r2SCAN meta-GGA run on rhombohedral ordered In0.2Al0.8P0.2As0.8 [R3m] finished: volume per atom = 23.4 Å3/atom